Simulation summary

| Crystal | Symmetry | System | Functional | Remark | net magnetic moment μ [Bohr magnetons per atom] | expt. |
|---|---|---|---|---|---|---|
| Ge2MnReO6 | Fm-3m | - | r2SCAN-L | doubtful | 0.1 | - |
| LuMnOTe2 | C2/m | at the lattice parameters of LaMnOTe2 | DFT (PBEsol) | - | 0.8 | - |
| FeCo | R-3m | - | rMS-RPBEl | - | 2.2 | FeCo (Pm-3m): saturation moment per atom 2.4 μB (nearly complete atomic order) |
| SrMnSeO6 | P312 | - | DFT-LDA | - | 0.3 | - |
| Ca4Co3Ir3Pb2 | R-3m | +2% biaxial strain in the (0001) plane | TASK | - | 0.4 | - |
| PdCrTe4 | P2/m | - | HLE17 | - | 0.5 | - |
| FeCoSi | P6_3/mmc | - | DFT (PBEsol) | - | 0.7 | - |
| TaNbCo4Al2 | P4/mmm | - | WC | - | 0.5 | - |
| NiRhPdGa | F-43m | - | DFT (r2SCAN) | - | 0.3 | - |
| Mn3Al2B2 | Cmmm | ↑↓↑↓ spin stacking of (001) planes | TASK | - | 0.0 | - |
| MnPtNi2N | P4/mmm | moments aligned ↑↑↓ | DFT-LDA | - | 0.2 | - |
| Re2Co2Pd2GaAl | P-4m2 | - | r2SCAN+rVV10 | - | 0.6 | - |
| GdScCu4 | Pnnm | - | hybrid DFT (HSE06) | - | 1.2 | - |
| Cs2NaMnH6 | P-3m1 | - | mBJ | - | 0.2 | - |
| Mo2PtCo5 | Amm2 | - | DFT (PBEsol) | - | 0.2 | - |
| Mn2InTaO6 | R3 | - | HISS | - | 0.0 | - |